Calculations on a Zn atom (bonded to 4 O; 2.92 Å from the defect) at an O vacancy (charge 0; the missing O was bonded to 4 Zn; nearest metals Zn at 1.5 Å, Zn at 1.7 Å, Zn at 2.4 Å, Zn at 2.9 Å and Zn at 3.0 Å) in amorphous Ga-Zn mixed oxide with a molar Ga-to-Zn ratio of 1:5 with r²SCAN (remark: such values missed their lab check; a learned potential made the glass; includes a lasting rearrangement of the glass; the sign means little, as η is near 1) yield a ⁶⁷Zn NQCC (C_Q) of 44.2 MHz and an electric-field-gradient (EFG) asymmetry η of 0.99.
With r²SCAN, we obtain for an O atom (bonded to 3 In; 3.90 Å from the defect) at an O vacancy (charge +2; the missing O was bonded to 2 In and 1 Ga; nearest metals Ga at 2.0 Å, In at 2.2 Å, In at 2.6 Å, In at 3.0 Å and Ga at 3.4 Å) in amorphous In-Ga mixed oxide with a molar In-to-Ga ratio of 2:1 (remark: such values missed their lab check; a learned potential made the glass) a ¹⁷O C_Q of 4.24 MHz and an electric-field-gradient (EFG) asymmetry η of 0.49.
Calculations on an H interstitial near the interface of pseudomorphic In0.5Ga0.5As with InP(001) (3.1 Å from interface 1 on the In0.5Ga0.5As side, binds 1 As when charged +1 and 1 Ga when charged -1) with HSE (remark: one site in one model; one charge is only metastable; this method missed its lab check) yield an E(+1/-1) − EV, with EV of InP of 1.21 eV and a CTL (+1/-1) depth below the InP CBM of 0.11 eV.
Calculations on a N2_i molecule in a-In-Ga-Zn-O at an In:Ga:Zn atomic ratio of 2:1:3 (sites beside voids, averaged) with DD-PBE0 + transition-state theory with r2SCAN prefactors (remark: a learned potential made the glass; not checked against measurements; a lower hop is often missed; one hop doesn't show how mobile it is) yield a common logarithm of the N2 jump rate over the lowest barrier, per second, 100 °C, charge state 0 of -11.0, a common logarithm of the N2 jump rate over the lowest barrier, per second, 250 °C, charge state 0 of -4.2 and a common logarithm of the N2 jump rate over the lowest barrier, per second, 400 °C, charge state 0 of -0.4.
With r²SCAN, we obtain for Se-substituted polar orthorhombic HfO2 (Pca2_1) with Se on 3.12% of the anion sites (fully relaxed Hf32O62Se2 supercell, single-domain, x_1 along the long axis and x_3 along P, with P referenced to fluorite) (remark: not checked against measurements) a piezoelectric modulus d33 of -2.1 pm/V, a piezoelectric modulus d31 of -2.1 pm/V, a piezoelectric modulus d32 of -3.6 pm/V, a piezoelectric modulus d15 of -3.1 pm/V, a piezoelectric modulus d24 of 9.5 pm/V and an effective d33,f of a film clamped by its substrate, along c of -4.03 pm/V.
Calculations on Ni(dmap)2 adsorbed on Ni/Si-terminated NiSi(111) precovered with 7.8 Ni per nm² (1.54 nm² cell, dmap: 1-dimethylamino-2-propoxide) with rev-vdW-DF2 (remark: this method missed its lab check on clean surfaces; an adsorbed state may be short-lived; the clean surface was searched harder than the layer; it binds differently on the clean surface) yield a change in adsorbate binding energy from the clean surface (positive = weakened, negative = strengthened) of 1.46 eV.
With DD-r2SCAN, we obtain for the Ni_Ti defect in rutile titanium dioxide (space group P42/mnm) (M_tot = 1 μ_B at q = +1, M_tot = 0 μ_B at q = 0) (remark: one charge is never the lowest (negative U); the spin is unsure; the same atoms are lower as another defect; depends on the cell's size; the host also self-traps holes; from an extrapolated curve; such barriers missed their lab check, and real ones can be far lower) a classical hole-capture energy barrier from the crossing of the configuration-coordinate curves, initial charge 0 of 0.10 eV and a non-radiative hole-capture barrier by Marcus theory, starting from charge state 0 of 0.09 eV.
With LAK on r2SCAN geometries, we obtain for an O atom (bonded to 1 Ga and 2 Zn; 3.05 Å from the defect) at an O vacancy holding one H (charge -1; as H on metal; the missing O was bonded to 1 Ga and 2 Zn; nearest metals Zn at 1.4 Å, Ga at 1.6 Å, Zn at 2.3 Å, Zn at 3.2 Å and Zn at 3.3 Å) in amorphous Ga-Zn mixed oxide with a molar Ga-to-Zn ratio of 1:2 (remark: such values missed their lab check; a learned potential made the glass; metals trap two of the electrons, and in HSE06 such forms are almost never as stable as charge +1) a ¹⁷O C_Q of 4.41 MHz.
Calculations on the Si_B–Mg_B pair in boron nitride (BN) (space group F-43m) (charge +1, spin 1/2, about Cs symmetry, nucleus: Si with 4 N at 1.65 to 1.69 Å, part of the defect, 4.29 Å from the atom with the most spin) with PBEsol on HSE06 geometries yield a spin density integrated over the atom's Voronoi cell of 0.001 electrons.
With DD-PBE0 on HSE06 geometries, we obtain for the O_N–C_N pair in wurtzite aluminum nitride (charge -1, spin 1/2, about Cs symmetry, nucleus: Al with 4 N at 1.86 to 1.91 Å, 3.11 Å from the atom with the most spin, mean of 2 alike) (remark: this charge is never the stable one; the isotropic part lacks core polarization) an a_iso(²⁷Al) of 27.9 MHz and a b(²⁷Al) = (A∥ − A_iso)/2 of 1.58 MHz.
With DD-PBE0 on HSE06 geometries, we obtain for La on Hf's site next to W on Hf's site in HfZrO4 (space group Pc) (polar orthorhombic phase, Hf and Zr in alternate (001) planes, charge -1, spin 1, about C1 symmetry, nucleus: O with 2 Zr at 2.08 to 2.34 Å, 1 W at 2.12 Å, 1 Hf at 2.21 Å and 1 O at 2.39 Å, 2.12 Å from the atom with the most spin) an isotropic ¹⁷O hyperfine constant A_iso of 0.88 MHz, an A_dip(¹⁷O) (A∥ = A_iso + 2A_dip) of 2.29 MHz, a ¹⁷O quadrupole coupling constant of -2.85 MHz and a spin density integrated over the atom's Voronoi cell of 0.048 electrons.
Calculations on the reaction 5 Ti(N(CH3)2)4(g) + 3 Si2H6(g) → Ti5Si3(s) + 20 CH3NCH2(g) + 13 H2(g) + 3 SiH4(g) with CCSD(T) with measured sublimation enthalpies and rev-vdW-DF2's formation energy of the solid yield an enthalpy change of the reaction at 298 K of 22.31 eV.
With PBEsol on r2SCAN geometries, we obtain for Ga migration by the vacancy mechanism in Ti2CN (space group I41/amd) (an ordered alloy, on Ti's site, paired with a vacancy of Ti) (remark: the same calculation in r2SCAN missed its lab check) an activation energy of diffusion at a fixed vacancy concentration of 4.14 eV.
With r2SCAN+rVV10//rev-vdW-DF2, we obtain for SiBr2CH3(ads) → SiBrCH3(ads) + Br(ads) on tetragonal MoSi2(110) (Mo/Si termination) (remark: not checked against measurements) a reaction energy with each species adsorbed separately of 0.10 eV.
Calculations on atomic Al adsorbed on Al/Sc-terminated Al3Sc(111) precovered with 15.3 Al per nm² (cell cross-section 2.03 nm^2) with RPBE//rev-vdW-DF2 (remark: the same calculation in rev-vdW-DF2 missed its lab check on clean surfaces; an adsorbed state may be short-lived) yield a ΔEf (reference: Al(s)) of 0.54 eV.
Calculations on the V_O–S_O pair in monoclinic gallium(III) oxide (on O bonded to 3 Ga at 1.91 Å on average and O bonded to 3 Ga at 1.87 Å on average, magnetization 1 μB per cell at charge +1 and 0 μB per cell at charge 0, not the lowest-energy form at charge +1) with HISS (remark: one charge is never the lowest (negative U); the host also self-traps holes; from an extrapolated curve; such barriers missed their lab check, and real ones can be far lower) yield a classical hole-capture energy barrier from the crossing of the configuration-coordinate curves, initial charge 0 of 0.69 eV.
Calculations on the aqueous equilibrium [La(C2H6O7P2)(H2O)6]⁺ ⇌ [La(C2H5O7P2)(H2O)5] + H2O + H⁺ (ligand, in any protonation state: 1-hydroxyethane-1,1-diphosphonate) with r2SCAN-D4/SMD//B3LYP-D4 with 12 explicit outer waters (remark: the same calculation in ωB97M-V/SMD missed its lab check; the method's mean absolute error on like measurements is 2.6 log units) yield a pK_a at 25 °C of 5.4.
Calculations on the V_O–F_O pair in α-quartz silica (space group P3221) (spin-polarized, total moment 1 μB at charge state 0 and 0 μB at charge state -1, not the lowest-energy structure but a metastable one at charge state 0) with HSE (remark: it has rearranged away from the named sites) yield a trap level Et − Ev (0/-1) of 4.31 eV and a trap depth Ec − Et (0/-1) of 3.51 eV.
Calculations on the band of the umbrella of CH3 bonded to three Ru (one mode per cell) at the reacting site after the step AlMe2(OiPr) → AlMe(OiPr)* + Me* on Ru(0001) with no preadsorbed species (supercell cross-section 1.0 nm²) with GGA-PBEsol (remark: such values missed their lab check in r2SCAN+rVV10; the product may have lower forms) yield a harmonic frequency of 1143 cm^-1.
Calculations on the Mg_Si–Mg_Si pair in 4H-silicon carbide (4H polytype, charge 0, spin 2, on the hexagonal site of Si and the quasi-cubic site of Si, about C1 symmetry, nucleus: Si with 4 C at 1.84 to 1.88 Å, 3.89 Å from the atom with the most spin) with HSE (remark: a state with opposed spins is lower; the ground state is unsure) yield a spin density integrated over the atom's Voronoi cell of 0.007 electrons, a s contribution to the site's PAW-sphere spin magnetisation of -0.006 electrons, a net p-electron spin within the atom's projector augmented-wave sphere of -0.009 electrons and a d-projected spin magnetization within the atom's PAW sphere of 0.018 electrons.
Calculations on a-Sn-Zn-O (Sn:Zn = 1:1) containing an H_i defect (total charge -1, r(H–Zn) = 1.74 Å, r(H–Sn) = 1.77 Å, r(H···O) = 2.40 Å to the nearest O) with r²SCAN (remark: a learned potential made the glass; this method's wavenumbers just missed their lab check) yield a maximum harmonic vibrational wavenumber of H of 1921 cm^-1 and a Bader atomic charge of H of -0.45 e.
With ωB97M-V/SMD//B3LYP-D4 with no outer waters, we obtain for [Mo(C4H3O6)(OH)(H2O)2](aq) (octahedral, triplet, ligand bound by 1 alcohol O and 2 carboxyl O, protonated at alcohol O; ligand, in any protonation state: L-tartrate) a Wiberg bond order between molybdenum and the ligand's alcohol oxygen of 0.89, a Wiberg bond order, Mo–carboxyl O (minimum) of 0.39, a greatest Wiberg BO of any Mo–O(carboxy) bond of 0.50, a Wiberg bond index (WBI) between Mo and the hydroxo ligand of 0.90, a lowest Mo–O(H2O) WBI of 0.31 and a max. WBI(Mo–OH2) of 0.32.
Calculations on thermal ALD of CoSi on Co/Si-terminated CoSi(100) from Co(iPr-amd)2, then SiCl4, then H2 (doses: 10 Pa for 2 s then 100 Pa for 10 s then 100 Pa for 10 s, with 5 s purges, iPr-amd: N,N'-diisopropylacetamidinate) with a mean-field microkinetic model on r2SCAN+rVV10//rev-vdW-DF2 (worse than guessing on published processes) (remark: this model missed its lab check; growth from the precursor alone may be false; the precursor already loosens a ligand as it lands; the model has no sink for the precursor's carbon, so any that stays limits growth; the precursor may be bound too weakly, as this method favours another spin; the slab's lower magnetic state isn't used; no growth of CoSi, with solid Si3N4 favoured; that may be false, as this functional puts deposition too far uphill) yield a net areal density of Co atoms added per cycle at 100 °C of 0.069 atoms/nm² and a net areal density of Si atoms added per cycle at 100 °C of 0.00 atoms/nm².
Calculations on Mg_In defect near the interface between amorphous HfO2 and the amorphous In3GaZn2O8 beneath it (1.1 Å into the amorphous In3GaZn2O8 from interface 2, at a site bonded to 6 O, Fermi level at the VBM of amorphous In3GaZn2O8, against hcp Mg and tetragonal In) with HISS (remark: one site in one model; not converged with the cell's size; a hybrid's energy for a metal is a doubtful reference; not checked against measurements) yield a formation energy for a defect charge of +1 of -2.81 eV and a formation energy for a defect charge of 0 of -0.56 eV.